Simulation summary

r²SCAN gives V2B (vanadium boride) (space group Fddd) a unscreened plasma energy of free electrons of 3.22 eV, a least unscreened plasma energy over polarisations of 1.87 eV, a lowest plasmon of 22.80 eV, a sunlight absorbed by an opaque piece of 41 %, a daylight through a 10 nm film of 15 % and a width of hyperbolic range of 0.00 eV.
r2SCAN+rVV10 predicts that RbLiSrCl4 (rubidium lithium strontium chloride) (space group P2_1/m) has a mean Bader charge (Rb) of 0.88 e, a mean Bader charge (Li) of 0.89 e, a mean Bader charge (Sr) of 1.63 e and a mean Bader charge (Cl) of -0.85 e.
r²SCAN gives La3Co2Ga4 (space group C2/m) an elastic constant (C11) of 97.1 GPa, an elastic constant (C12) of 58.8 GPa, an elastic constant (C13) of 37.3 GPa, an elastic constant (C22) of 137 GPa, an elastic constant (C23) of 27.5 GPa and an elastic constant (C33) of 106 GPa.
r²SCAN gives Sc6PdAs2Se3 (space group C2/m) an interband ε2 (0.5 eV) of 52, an interband ε2 (0.75 eV) of 34, an interband ε2 (1 eV) of 19, an interband ε2 (1.25 eV) of 11, an interband ε2 (1.5 eV) of 7.6 and an interband ε2 (2 eV) of 5.9.
HSE06 predicts that Sr6Ag2S (strontium silver sulfide) (space group P2_1/c) has a calculated band gap of 0.0 eV.
r2SCAN+rVV10 gives the La-Cu-Bi compound La5CuBi3 (space group P6_3/mcm) a quadrupole coupling size (Bi) of 103 MHz and a highest NQR line (Bi) of 15.8 MHz.
r²SCAN gives SrHfO3 (space group P4/mbm) a mean Bader charge (Sr) of 1.63 e, a mean Bader charge (Hf) of 2.68 e and a mean Bader charge (O) of -1.44 e.
r2SCAN shifted to the HSE06 gap gives CmMnSbO (space group P4/nmm) a refractive index at long wavelengths of 3.25, an electronic permittivity of 10.6, a refractive index at 589 nm of 3.99, a birefringence at long wavelengths of 0.191, a birefringence at 589 nm of 0.074 and an onset of direct absorption at 1 per μm of 1.35 eV.